Calculated properties

Compound; Symmetry; Case; Method; Remark; Result
In4Ga3P6As; Cm, monoclinic; V_P[0] (site 3 of 6), relative to the pure elements, supercell of 42 atoms; HSE06; doubtful: it includes the strain energy of another functional's geometry; E_f 3.74 eV
Rb3O4F; I4/mmm, tetragonal; (1 0 0)-oriented surface, 4.0 Å thick; r2SCAN; -; mean density of states in a window of roughly ±0.2 eV centred on EF 1.525 states/eV per atom
NaPbIrH6; F-43m, cubic; (1 1 0)-oriented surface, 10.4 Å thick; SCAN; -; ionization potential 5.09 eV
BiNbO4; P-1; Be substituting for Bi (6-fold site), 1 in 4; MACE-MPA-0+D3(BJ) (machine-learned potential); -; energy of substitution -0.63 eV
NiAl5; P-3m1, trigonal; (10-10)-oriented surface, 4.9 Å thick; HSE06; -; work function Φ 4.17 eV
VSe2H; -; sheet; PBEsol; -; EA 4.29 eV
ordered Mg0.5Cd0.5S; R3m, rhombohedral; -; HSE06; -; theoretical smallest direct gap 2.778 eV
LaNiSi2; -; film, in (11-20) orientation,, roughly 8 angstroms thick, using the ordered phase's crystallographic axes, outermost lanthanum atoms replaced by neodymium; PBEsol; -; net spin moment 0.43 Bohr magnetons per atom
RbAmO2F2; R-3m, rhombohedral; -; HSE12s; -; net spin moment 0.67 Bohr magnetons per atom
RuNiGe4; I4/mcm, tetragonal; -; PBEsol; -; compression modulus 151 GPa
ZrPd2Au; I4/mmm; (100) surface, 8.1 Å film; r²SCAN+SOC; -; theoretical band gap Eg 0.00 eV
TiGeTe4; Cmc2_1, orthorhombic; Se_Te (site 4 of 4), 1/24 substitution; r²SCAN+D3(BJ)-ATM; -; energy of substitution -0.39 eV
Ga2AlBAs4; R3m, rhombohedral; (11-20)-oriented surface, 5.8 Å thick; LDA; -; ionization potential 4.77 eV
Co2AgCu; R3m, rhombohedral; (11-20)-oriented surface, 6.5 Å thick; PBEsol; -; net spin moment 0.87 Bohr magnetons per atom
rhombohedral β-CuCNS; -; Te_N, 1/13 substitution; PBEsol; -; "total spin magnetic moment of the cell 1 μB; maximum local spin moment 0.290 μB"
VSn3S3Se5; Pm; sheet, 1 layer; HSE06+D3(BJ); doubtful: it includes the strain energy of another functional's geometry; enthalpy of formation -0.39 eV atom⁻¹